{"compound": "HfMn6Ga6", "space_group": "P6/mmm", "system": "on the lattice of HfMn6Sn6", "method": "GGA-PBE", "calculated electronic band gap [eV]": 0.0}
{"compound": "BGaN3Y", "space_group": "P3m1", "method": "HSE", "calculated electronic band gap [eV]": 2.3}
{"compound": "PdPtTe4", "space_group": "P21/c", "system": "+1.2% [001] uniaxial strain", "method": "GGA-PBEsol", "calculated electronic band gap [eV]": 0.0}
{"compound": "C3W2Zr2", "space_group": "R3m", "system": "biaxially strained by +1% in the (0001) plane, cell otherwise fixed", "method": "LDA", "calculated electronic band gap [eV]": 0.0}